DFT results

[r2SCAN+rVV10 on r2SCAN geometries] Cu (Fm-3m, cubic), decohesion at a (111) layer of tin atoms substituting for copper, 4.52 Sn per nm² or 1 per 4 primitive cells of the plane, neutral cell, cut between atomic planes 2.06 Å apart (remark: not checked against measurements): change in the rigid work of separation per Sn atom (from the pure crystal's) = -1.23 eV, peak traction (in rigid separation, estimated at r2SCAN's peak opening) = 18.4 GPa, relative change in the peak traction (from the pure crystal's, estimated at r2SCAN's peak opening) = -23.6 %